First-principles data

monoclinic Na2CuF4 (P21/c, No. 14), (010)-oriented surface, 13.8 Å film
functional: PBEsol
net magnetization: 0.1 μB/atom